Simulation summary

## a Si vacancy near the interface of SiO2 on Si0.75Ge0.25(001) strained to Si, 8.9 Å into the Si0.75Ge0.25 from interface 2, at a site bonded to 1 Ge + 3 Si
HSE results
remark: one site in one model; a nearby site is lower; a lower state of another sort isn't counted; not converged with the cell's size; this method missed its lab check
transition level above valence band of amorphous SiO2 (-1/-2): 5.01 eV
transition level below conduction band of amorphous SiO2 (-1/-2): 2.46 eV

## C vacancy near the interface of SiO2 on 4H-SiC(11-20), 6.8 Å inside the 4H-SiC as measured from interface 2, site with 4 bonds to Si
HSE results
remark: one site in one model; this method missed its lab check
transition level above valence band of amorphous SiO2 (+1/0): 3.75 eV
transition level below conduction band of amorphous SiO2 (+1/0): 3.72 eV
transition level above valence band of 4H-SiC (0/-2): 2.76 eV
transition level below conduction band of 4H-SiC (0/-2): 0.37 eV
transition level above valence band of amorphous SiO2 (0/-2): 4.90 eV
transition level below conduction band of amorphous SiO2 (0/-2): 2.57 eV

## hydrogen interstitial near the interface between monoclinic HfO2(001) and amorphous SiO2, z = 1.6 Å into a-SiO2 (z = 0 at interface 1), nearest bonded atoms 1 O at q = +1 and 1 Si at q = -1
HSE results
remark: one site in one model; a metastable level; includes a wider rearrangement of the stack; the H stays a proton, with its electrons on the stack's own atoms; this method missed its lab check
transition level above valence band of amorphous SiO2 (0/-1): 3.72 eV
transition level below conduction band of amorphous SiO2 (0/-1): 3.76 eV

## oxygen vacancy near the SiO2/Si(110) interface, layer: amorphous SiO2, distance from interface 2: 4.7 Å, bonded atoms: 2 Si
HSE results
remark: one site in one model; one charge is only metastable; this method missed its lab check
transition level above valence band of amorphous SiO2 (+1/0): 1.10 eV
transition level below conduction band of amorphous SiO2 (+1/0): 6.37 eV